{"formula": "α-quartz germanium oxide", "sg": "P3121, No. 152", "case": "Mg_Ge defect, charge +2, spin 2, about C1 symmetry, nucleus: Ge with 4 O at 1.74 to 1.80 Å, 1.8 Å from the atom with the most spin", "xc": "HSE06 hybrid DFT", "remark": "a lower, rearranged state exists; the ground state is unsure; the isotropic part lacks core polarization", "principal HFCC A(⁷³Ge), smallest in magnitude [MHz]": 6.04, "germanium-73 hyperfine tensor eigenvalue with the middle absolute value [MHz]": 6.10, "germanium-73 hyperfine interaction along the principal axis of strongest coupling [MHz]": 6.22}